Simulation summary

We ran LAK on CsK2Nb3O9 (cesium potassium niobium oxide) (space group P3m1) (remark: doubtful: it includes the strain energy of another functional's geometry) and found that its energy of mixing from KNbO3 and CsNbO3 in the R3m structure is 25.03 meV/atom.